Simulation summary

Pb3Ti2O7 (space group Pmm2); r²SCAN+rVV10; mean specific surface energy of the Wulff polyhedron 0.78 J m-2; Wulff area fraction of the main facet family 41 %